Calculated properties

## ZrZnIn2 in #123
r2SCAN meta-GGA results
number of electrons in occupied 5p states per In atom: 2.4
occupied In 5p band center relative to the Fermi level: -3.68 eV

## GaPO3S in #1
r2SCAN meta-GGA results
number of electrons in occupied 4s states per Ga atom: 0.6
occupied Ga 4s band centre relative to the VBM: -7.44 eV
number of electrons in occupied 4p states per Ga atom: 0.9
occupied Ga 4p band centre relative to the VBM: -4.77 eV
number of electrons in occupied 3p states per P atom: 1.2
occupied P 3p band centre relative to the VBM: -5.57 eV

## InNbF6 in #166
r2SCAN meta-GGA results
number of electrons in occupied 2p states per F atom: 5.5
occupied F 2p band centre relative to the VBM: -3.29 eV

## TiRh6Al5 in Cmmm
r2SCAN meta-GGA results
number of electrons in occupied 3d states per Ti atom: 2.7
occupied Ti 3d band center relative to the Fermi level: -3.46 eV
number of electrons in occupied 4d states per Rh atom: 8.5
occupied Rh 4d band center relative to the Fermi level: -3.67 eV
number of electrons in occupied 3p states per Al atom: 2.1
occupied Al 3p band center relative to the Fermi level: -4.73 eV